Calculated properties

- Ga6Cu7Ba [Ibam]: r2SCAN meta-GGA ΔEf -0.27 eV/atom
- Al6NbTa(1 1 2) slab [P4/mmm]: r2SCAN meta-GGA workfunction 4.34 eV
- VFeTe3 [P21/m]: r²SCAN+rVV10 ΔEf -0.30 eV/atom
- IrBa2O4 [I4/mmm]: DFT (PBEsol) magnetization M 0.00 μB per atom
- BiIn2Ca [P4/mmm]: r²SCAN+rVV10 ΔEf -0.46 eV/atom
- AlSc2H2 [I4/mmm]: r2SCAN meta-GGA compression modulus 89 GPa
- ThSe3 [P21/m]: r²SCAN+rVV10 ΔEf -1.57 eV/atom
- HfMgB4 [P6/mmm]: r2SCAN meta-GGA magnetization M 0.00 μB per atom
- Ta2SrKO6 [P4/mmm]: r²SCAN+rVV10 volume per atom 12.8 Å³ per atom
- Ti3Zn2O8 [P4332], lithium on the zinc site (LiZn): the study of a defect (r²SCAN, along one configuration coordinate) defect emission linewidth (FWHM) at T = 300 K 0.72 eV, Huang-Rhys factor of the defect 19.7
- B2 IrSc(1 1 1) slab [Pm-3m]: r2SCAN meta-GGA workfunction 3.79 eV
- pyrochlore Cd2Sb2O7: r2SCAN meta-GGA ΔEf -1.55 eV/atom